[r²SCAN+rVV10] hydroxylated m-ZrO2(-111) with 4.5 bridging OH/nm², reaction O-H* + Ru(EtCp)2 → O-Ru(EtCp)* + EtCpH (Ru(EtCp)2 = bis(ethylcyclopentadienyl)ruthenium) at a full inhibitor layer of aniline (bound by aniline + OH* → C6H6N* + H2O; 2.3 per nm²), less one molecule per cell,, slab cell with a surface area of 1.33 nm² (remark: not checked against measurements): E(adsorbed products) − E(separated reactants) = 0.65 eV
[rev-vdW-DF2] the reaction Al(C2H5)3* + RhCl(CO)2* → Al(C2H5)3Cl* + Rh(CO)2* on Al/Rh-terminated RhAl(110) (remark: this method puts whole depositions too far uphill): ΔE_rxn (species adsorbed separately) = -0.12 eV
[rev-vdW-DF2//r²SCAN+rVV10] clean InP (110), reaction Mg (adatom) + In (top layer) → Mg (top layer) + In (adatom) (an adatom's exchange into the top layer), lateral cell area of 1.47 nm² (remark: not checked against measurements): energy change of the reaction = -0.71 eV
[RPBE//r²SCAN+rVV10] otherwise H-covered Ge/Si(001)-(2×1) with 1 ML Ge, reaction Cl* + H* → HCl(g) (recombinative desorption) at the two atoms of one dimer (Ge-Cl and Ge-H), lateral cell area of 2.36 nm² (remark: not checked against measurements): reaction energy to the separated products = 1.54 eV, reaction energy ΔE before by-product desorption, products adsorbed = 1.55 eV, ΔE_des of the gaseous product = -0.01 eV